First-principles data

With PBEsol, we obtain for Mg2Y3Hf (P4/mmm) (remark: without LO-TO splitting) a highest zone-center phonon of 223 cm⁻¹.
Calculations on C$_{2}$Br$_{4}$S$_{2}$ (P2$_{1}$/c) (cell parameters taken from C$_{2}$Cl$_{4}$S$_{2}$) with ωB97X yield a calculated smallest direct gap of 8.616 eV.
With MS1, we obtain for HfTa$_{2}$N (P4/nmm) a formation energy of -0.8 eV per atom.
With optB88-vdW, we obtain for LaPt$_{4}$Ag (P$\bar{6}$m2) a density of states within about 0.2 eV of the Fermi level of 0.663 states/eV per atom.
Calculations on Ti$_{4}$TaV$_{3}$Mn$_{2}$ (Amm2) (under uniaxial strain of +1% in the [100] direction) with PET-OMAD-S (machine-learned potential) yield a lowest optical phonon at the zone centre (negative if imaginary) of 22.04 cm⁻¹.
Calculations on GaBr2I (P63/mmc) (-1% biaxial strain in the (11-20) plane) with r2SCAN yield a strain normal to the (11-20) plane of 2.551 %.
With r2SCAN, we obtain for WNbZrSnS$_{8}$ (P$\bar{1}$) a density of states within about 0.4 eV of the Fermi level of 0.337 states/eV per atom.
With r2SCAN+rVV10, we obtain for Rb$_{2}$CrF$_{5}$ (P4/mmm) (under biaxial strain of +1.5% in the (001) plane) a calculated band gap of 2.8 eV.
With HSE06, we obtain for PbZrP$_{2}$O$_{8}$ (P$\bar{3}$m1) a calculated smallest direct gap of 5.832 eV.
With MACE-MPA-0 (machine-learned potential), we obtain for CsSnBr3 (I4/mcm) a formation energy of -1.4 eV per atom.
Calculations on Ti$_{2}$WAl$_{5}$ (Pmm2) with MACE-MPA-0 (machine-learned potential) yield a shear modulus (Hill average) of 64.48 GPa, a Young's modulus (Hill average) of 168.5 GPa, a Poisson's ratio (Hill average) of 0.306, a longitudinal speed of sound in a polycrystal of 6.465 km/s, a transverse speed of sound in a polycrystal of 3.417 km/s and an elastic Debye temperature of 455.3 K.
With r2SCAN, we obtain for NbZrCGe (P-6m2) a phonon-limited resistivity at 300 K of 56 μΩ cm.
With PBEsol, we obtain for Al$_{7}$P$_{6}$As (R3m) a transverse speed of sound in a polycrystal of 4.177 km/s and an elastic Debye temperature of 503.6 K.
Calculations on Ti$_{2}$InB$_{6}$ (R$\bar{3}$m) with HSE06 yield a calculated band gap of 0.0 eV.
With BEEF-vdW, we obtain for AuAsS$_{2}$ (Pm) (remark: doubtful) a hole mass (harmonic mean over directions) of 1.095 m_e.
With PET-MAD-S 1.6 (machine-learned potential), we obtain for CaMo$_{2}$O$_{5}$ (P2$_{1}$/m) (under biaxial strain of +1.5% in the (100) plane) a volume of 13 Å³ per atom.